Crystal; Space group; Case; Functional; Remark; Result
TiB2; P6/mmm; H trapped at a vacancy of B, H next to 1 B; DFT (r2SCAN); -; "energy quantum of the softest of the three localised hydrogen vibrations with the host held fixed 76 meV; H LVM energy (middle of 3 modes, fixed host) 119 meV; vibrational quantum hν of H in a rigid host (stiffest of three modes) 197 meV"
Os; P63/mmc; H interstitial (H(i)), most stable site, H next to 6 Os; DFT (r2SCAN); -; "energy quantum of the softest of the three localised hydrogen vibrations with the host held fixed 95 meV; H LVM energy (middle of 3 modes, fixed host) 118 meV; vibrational quantum hν of H in a rigid host (stiffest of three modes) 118 meV"
Fe; Im-3m; interstitial H (H(i)) diffusion, ferromagnetic, at the highest saddle for diffusion in three dimensions, H next to 5 Fe; RPBE; -; "vibrational quantum of H for the lower of two modes orthogonal to the reaction coordinate (rigid host) 137 meV; upper local-mode energy ħω_⊥ of hydrogen transverse to the path (frozen host) 233 meV"
NbN; P-6m2; H trapped at a vacancy of N, H next to 6 Nb and 2 N; DFT (r2SCAN); -; "energy quantum of the softest of the three localised hydrogen vibrations with the host held fixed 83 meV; H LVM energy (middle of 3 modes, fixed host) 83 meV; vibrational quantum hν of H in a rigid host (stiffest of three modes) 103 meV"
VC; Fm-3m; H trapped at a vacancy of V, H next to 5 V, host C displaced off the lattice sites; DFT (r2SCAN); run without spin, though r2SCAN would give the crystal moments; "energy quantum of the softest of the three localised hydrogen vibrations with the host held fixed 85 meV; H LVM energy (middle of 3 modes, fixed host) 87 meV; vibrational quantum hν of H in a rigid host (stiffest of three modes) 131 meV"
Ag; Fm-3m; H interstitial (H(i)), another low site, H next to 4 Ag, 1.78 Å from the nearest ideal Ag site; DFT (r2SCAN); -; "energy quantum of the softest of the three localised hydrogen vibrations with the host held fixed 109 meV; H LVM energy (middle of 3 modes, fixed host) 109 meV; vibrational quantum hν of H in a rigid host (stiffest of three modes) 109 meV"
Ir; Fm-3m; H trapped at a vacancy, H next to 3 Ir; DFT (r2SCAN); -; "energy quantum of the softest of the three localised hydrogen vibrations with the host held fixed 99 meV; H LVM energy (middle of 3 modes, fixed host) 99 meV; vibrational quantum hν of H in a rigid host (stiffest of three modes) 155 meV"
AuAl2; Fm-3m; H trapped at a vacancy of Au, H next to 4 Al; DFT (r2SCAN); -; "energy quantum of the softest of the three localised hydrogen vibrations with the host held fixed 45 meV; H LVM energy (middle of 3 modes, fixed host) 53 meV; vibrational quantum hν of H in a rigid host (stiffest of three modes) 88 meV"
IrSi; Pnma; H trapped at a vacancy of Si, H next to 2 Ir; DFT (r2SCAN); -; "energy quantum of the softest of the three localised hydrogen vibrations with the host held fixed 76 meV; H LVM energy (middle of 3 modes, fixed host) 129 meV; vibrational quantum hν of H in a rigid host (stiffest of three modes) 186 meV"
Ti2AlC; P63/mmc; H trapped at a vacancy of Al, H next to 3 Ti; DFT (r2SCAN); -; "energy quantum of the softest of the three localised hydrogen vibrations with the host held fixed 122 meV; H LVM energy (middle of 3 modes, fixed host) 139 meV; vibrational quantum hν of H in a rigid host (stiffest of three modes) 139 meV"
WC; P-6m2; H trapped at a vacancy of W, H next to 1 C; DFT (r2SCAN); -; "energy quantum of the softest of the three localised hydrogen vibrations with the host held fixed 80 meV; H LVM energy (middle of 3 modes, fixed host) 139 meV; vibrational quantum hν of H in a rigid host (stiffest of three modes) 293 meV"
NiSi; Pnma; interstitial H (H(i)) diffusion, at the highest saddle for diffusion in three dimensions, H next to 1 Ni and 3 Si; DFT (r2SCAN); -; "vibrational quantum of H for the lower of two modes orthogonal to the reaction coordinate (rigid host) 85 meV; upper local-mode energy ħω_⊥ of hydrogen transverse to the path (frozen host) 212 meV"